According to LDA+SOC, a (001) film of Ta2W3 (about 8 Å thick ({100} on the underlying cubic axes)) has a work function of 4.36 eV. According to GGA-PBEsol, tetragonal Ga4Ag5(110) (space group I4/mmm, tetragonal) (14.0 Å film) (remark: doubtful: the cells may differ in a second way, such as a distortion that only some of them made, so their differences needn't come from the stated change) has a work function of 4.42 eV. According to PBEsol+SOC, rhombohedral Co4Fe(0001) (space group R-3m, rhombohedral) (4.0 Å film) has a work function of 4.66 eV. At the GGA-PBEsol level, a (0001) film of Mg4PdAu2 (about 15 Å thick (on the ordered crystal's own axes), with Ag for the outermost Mg) shows a work function of 4.10 eV. At the GGA-PBEsol level, hexagonal SnMn(10-10) (space group P6/mmm, hexagonal) (12.3 Å film) shows a work function of 4.15 eV. At the AM05 level, a (100) thin film of Sr4Sb2N (about 10 Å thick (on the ordered crystal's own axes), with P for the outermost Sb) (remark: doubtful) shows a work function of 2.17 eV. At the GGA-PBEsol level, tetragonal Rh4IrNb5(110) (space group P4/mmm, tetragonal) (6.0 Å film) shows a work function of 4.50 eV. According to GGA-PBEsol, the (110) surface of Ti5Te4 (space group I4/m) (14.3 Å film) has a work function of 3.76 eV. At the TASK level, orthorhombic MgSrGe3(001) (space group Cmcm, orthorhombic) (4.0 Å film) shows a work function of 3.48 eV. According to GGA-PBEsol, a (110) thin film of InPtMg (about 11 Å thick) has a work function of 4.09 eV. At the GGA-PBEsol level, tetragonal ScSrP(100) (space group P4/nmm, tetragonal) (4.2 Å film) shows a work function of 3.10 eV. According to DFT-LDA, a (001) thin film of Ga2Zn2Au5 (about 10 Å thick (on the ordered crystal's own axes)) has a work function of 4.52 eV. At the r²SCAN level, a (11-20) thin film of CuYP (about 8 Å thick (on the ordered crystal's own axes), with Ag for the outermost Cu) shows a work function of 4.31 eV. According to r²SCAN+SOC, tetragonal PbCa(110) (space group P4/mmm, tetragonal) (20.1 Å film) has a work function of 2.92 eV. According to rVV10, an atomically thin sheet of monoclinic TaHfS3Se (space group Pm, monoclinic) (2 layers) (remark: doubtful) has a work function of 5.29 eV. At the rev-vdW-DF2 level, hexagonal Sn2In3PtY3(10-10) (space group P-62m, hexagonal) (19.5 Å film) shows a work function of 3.60 eV. According to WC, orthorhombic TiSiGe(010) (space group Fdd2, orthorhombic) (4.3 Å film) (remark: doubtful) has a work function of 4.05 eV. According to optPBE-vdW, hexagonal Ga3PdPt2Mg3(10-10) (space group P-62m, hexagonal) (18.1 Å film) has a work function of 4.08 eV. At the DFT-LDA level, the (10-11) surface of Al (space group R-3m) (12.2 Å film) shows a work function of 4.20 eV. Experiment gives Al (Fm-3m) a work function of 4.2 eV (approximate). According to r²SCAN, rhombohedral NiPt2Ge4(11-20) (space group R-3m, rhombohedral) (3.9 Å film) (remark: doubtful: the cells may differ in a second way, such as a distortion that only some of them made, so their differences needn't come from the stated change) has a work function of 4.69 eV. According to GGA-PBEsol, a (110) thin film of Zr4ScN5 (about 10 Å thick ({210} on the underlying cubic axes), with P for the outermost N) has a work function of 4.45 eV. At the r²SCAN+SOC level, a sheet of MoVS4 shows a work function of 6.13 eV. At the optPBE-vdW level, trigonal CuAg5(11-20) (space group P-3m1, trigonal) (8.5 Å film) (remark: doubtful) shows a work function of 4.46 eV. At the r²SCAN+SOC level, tetragonal PtRh4Ti5(110) (space group P4/mmm, tetragonal) (8.2 Å film) shows a work function of 4.32 eV. According to N12, a (101) film of NbRh (about 11 Å thick, with Zr for the outermost Nb) has a work function of 3.71 eV. At the GGA-PBEsol level, cubic AlRhRuSi(110) (space group F-43m, cubic) (10.4 Å film) shows a work function of 4.97 eV. According to HSE, a (10-10) thin film of In6MgCa2 (about 11 Å thick (on the ordered crystal's own axes), with Tl for the outermost In) has a work function of 3.46 eV. At the rev-vdW-DF2 level, a (100) thin film of SnLa2Se5 (about 12 Å thick (on the ordered crystal's own axes), with S for the outermost Se) shows a work function of 5.34 eV. At the GGA-PBEsol level, tetragonal Au2GdSi2(100) (space group I4/mmm, tetragonal) (4.2 Å film) shows a work function of 4.33 eV. At the HSE level, the (100) surface of CrCuAl (space group P4/nmm) (8.8 Å film) shows a work function of 3.85 eV. At the r²SCAN level, monoclinic Sn4Au3(100) (space group C2/m, monoclinic) (7.5 Å film) shows a work function of 4.35 eV. According to WC, monoclinic Ni2Pt6Nb(100) (space group C2/m, monoclinic) (11.0 Å film) has a work function of 4.94 eV.